First-principles data

[Cr(H2O)6]³⁺(aq) + C2H6O7P2²⁻(aq) ⇌ [Cr(C2H6O7P2)(H2O)4]⁺(aq) + 2 H2O, ligand, in any protonation state: 1-hydroxyethane-1,1-diphosphonate by r2SCAN-D4/SMD//B3LYP-D4 with no outer waters (remark: the same calculation in ωB97M-V/SMD missed its lab check; the method's mean absolute error on like measurements is 8.8 log units) → log10 of the complex formation constant at 25 °C 26.9
the aqueous equilibrium [InF(H2O)5]²⁺ + F⁻ ⇌ [InF2(H2O)4]⁺ + H2O by DLPNO-CCSD(T)/CBS//B3LYP-D4 plus ωB97M-V/SMD solvation with no outer waters (remark: the same calculation in ωB97M-V/SMD missed its lab check; the method's mean absolute error on like measurements is 9.5 log units; a structure keeps a stray imaginary mode) → log10 of the complex formation constant at 25 °C 20.1
CO adsorbate on a bare hexagonal La2O3(0001) slab, coverage 0.83 per nm², intact by ωB97M-V//r2SCAN+rVV10 → E_ad (negative values indicate attraction to the surface) -0.27 eV
the second transition state in the aqueous oxidation of the Si-Si bond of Si(SiH3)(OH)2-SiH3 (a cluster model of silicon) by H2O2, 3 further explicit waters, etchant at 1 mol/L, multistep oxidation; at this point: H transfer by ωB97M-V/SMD//B3LYP-D4 → Wiberg bond index (WBI) for the Si-Si bond to the departing group 0.88, partial charge on the central Si from IAO population analysis 1.10 e, leaving-silicon IAO charge 0.29 e
wurtzite GaN co-doped with Be (16.7% of cation sites) and Sn (16.7% of cation sites), stress-free, one quasi-random Ga32Be8Sn8N48 cell, single domain by DFT-PBEsol (remark: not checked against measurements) → piezoelectric coefficient e33 0.86 C m⁻², piezoelectric coefficient e31 -0.44 C m⁻², piezoelectric coefficient e15 -0.28 C m⁻², e31,f -0.67 C m⁻²
tetragonal (P42/nmc) Hf0.5Zr0.5O2 with Ge on 6.25% of the cation sites, clamped to the polar phase's (001) plane at +2% biaxial strain, in its own lowest orientation, one quasi-random Hf15Zr15Ge2O64 cell by r2SCAN+rVV10 (remark: the tetragonal cell is distorted, and is tetragonal only on average) → crystallographic density 7.855 g/cm3, effective frequency of the polar lattice vibrations 297 cm⁻¹
bare TiN(100), reaction AlMe3 → C3H8Al* + H* (by C-H scission, on the surface's metal atoms; AlMe3 = trimethylaluminium), 1.16 nm² cell by r2SCAN+rVV10 → d_TS(C–H) of the bond cleaved in the reaction 1.80 Å, TS imaginary frequency (lower bound) 809 cm⁻¹, ZPE correction to the transition-state energy, relative to the separated reactants -0.09 eV
N vacancy with added H near the interface of pseudomorphic Al0.25Ga0.75N on GaN(0001), 1.6 Å into the GaN from interface 1, the Ga face, (0001), of GaN against Al0.25Ga0.75N by DFT-HSE06 (remark: one site in one model; shallow levels aren't counted; the passivant doesn't stay bonded at the defect) → energetically favoured charge state with E_F at the top of the GaN valence band 2 e, q (E_F at GaN CBM) 0.00 e
amorphous oxide of In and Ga in the atomic ratio 1:1, In atom (bonded to 6 O at 2.16 to 2.33 Å), defect-free, quenched sample 2 by HSE06 on r2SCAN geometries (remark: such values missed their lab check, which had only other elements; a learned potential made the glass) → nuclear quadrupole interaction constant C_Q(¹¹⁵In) 47 MHz
layered hexagonal (held flat) AlN with Gd on 8.33% of the cation sites, clamped to the wurtzite phase's (0001) plane at +3% biaxial strain, one quasi-random Al44Gd4N48 cell by r2SCAN+rVV10 → ECN(Al) 4.0, average bond distance of Al to its bonded neighbors 1.899 Å, ECN(Gd) 4.7, average bond distance of Gd to its bonded neighbors 2.208 Å, ECN(N) 3.8, average bond distance of N to its bonded neighbors 1.905 Å
unimolecular decomposition of CuCl(CO)(g) to Cu(CO)(g) and Cl(g) by PBE0-D3(BJ)//ωB97X-D3(BJ) (remark: not checked against measurements) → dissociation energy at 0 K 4.90 eV
bare (101) surface of anatase TiO2, ordered monolayer of the phosphonic acid C11H25O4P (R-PO(OH)2 → RPO3H* + H*, R = 11-hydroxyundecyl, H* on a surface anion), 2.58 molecules per nm², 1 per cell by BEEF-vdW on rev-vdW-DF2 geometries (remark: this kind of calculation missed its lab check; such changes were mostly too negative) → surface-dipole contribution to the work function change on coating (vacuum-level step, no band bending) -0.73 eV